Ge2Zn2SeTe3 (P4/mmm) / PET-OMat-S (machine-learned potential) / ΔE<sub>f</sub>: -0.2 eV/atom
Ti<sub>3</sub>ZrO<sub>8</sub> (P-4m2, #115) / r²SCAN (remark: doubtful) / direction-averaged hole mass m<sub>h</sub> (harmonic mean): 1.212 m0
GeSi4C7 (P-6), +0.75% shear strain between [11-20] and [1-100] / PBE+D3(BJ) (remark: doubtful: the gap is so narrow that the bands may be inverted) / direction-averaged hole mass m<sub>h</sub> (harmonic mean): 0.137 m0
Ge<sub>3</sub>Si (R3m, #160) / SCAN / theoretical band gap E<sub>g</sub>: 0.6 eV
ZrSnO<sub>4</sub> (Pnc2, #30) / rSCAN / ΔE<sub>f</sub>: -2.8 eV/atom
TaMoC<sub>2</sub> (P4/mmm, #123) / r²SCAN / DOS near E<sub>F</sub> (about ±0.2 eV): 0.450 states/eV per atom / average band velocity magnitude at E<sub>F</sub>: 7.053 10⁵ m/s
rock-salt tantalum carbide (Fm-3m, #225) / WC / DOS near E<sub>F</sub> (about ±0.2 eV): 0.314 states/eV per atom / average band velocity magnitude at E<sub>F</sub>: 9.590 10⁵ m/s
TaPb<sub>2</sub>CGe<sub>2</sub> (P3m1, #156), at 1 GPa / GGA-PBEsol / DOS near E<sub>F</sub> (about ±0.2 eV): 0.463 states/eV per atom
CuPt-ordered Ga<sub>2</sub>PAs, +2.25% biaxial strain in the (0001) plane, other dimensions held / GFN1-xTB (tight binding) (remark: without LO-TO splitting) / highest-frequency Γ mode without LO–TO splitting: 291 1/cm
Cs<sub>2</sub>MnTe<sub>2</sub> (Ibam, #72), -4.5% uniaxial strain along [010] / SCAN / total magnetic moment per atom: 1.0 μ_B/atom
MgZn3O4 (Amm2) / LDA / mean atomic volume: 12 A^3/atom
LaHg<sub>2</sub> (P6/mmm, #191) / GGA-PBEsol / DOS near E<sub>F</sub> (about ±0.2 eV): 0.691 states/eV per atom / average band velocity magnitude at E<sub>F</sub>: 5.594 10⁵ m/s / direction-averaged Drude plasma frequency: 5.096 eV / ab-plane unscreened plasma frequency: 4.396 eV / ħω_p,c: 6.264 eV / bulk resistivity × MFP, directional mean: 11.83 10⁻¹⁶ Ω m²
ZrTi<sub>3</sub>Si<sub>3</sub>Ge (Pm, #6), +1.6% biaxial strain in the (001) plane / LDA / DOS near E<sub>F</sub> (about ±0.2 eV): 0.304 states/eV per atom
Fe<sub>6</sub>PtNi (P4/mmm, #123) / GGA-PBEsol (remark: doubtful) / c lattice constant: 6.275 angstrom
Ca<sub>2</sub>ZnO<sub>2</sub>Cl<sub>2</sub> (I4/mmm, #139), at 15 GPa / r²SCAN / direction-averaged hole mass m<sub>h</sub> (harmonic mean): 0.688 m0
GeSi<sub>2</sub> (Imma, #74) / GGA-PBEsol / longest Si–X distance (X = first-shell neighbor): 2.407 angstrom